Computed values

crystal & space group & method & density of states within about 0.2 eV of the Fermi level [states/eV per atom] & shear modulus (Hill average) [GPa] & Young's modulus (Hill average) [GPa] & Drude plasma energy (mean over directions) [eV] & resistivity times mean free path, ρλ (mean over directions) [10⁻¹⁶ Ω m²] & Poisson's ratio (Hill average) \\
\hline
intermetallic TaHf$_{2}$MoCo$_{2}$ & Fmm2, #42 & DFT-PBEsol & 0.904 & 57.90 & 158.4 & 2.768 & 16.11 & 0.368 \\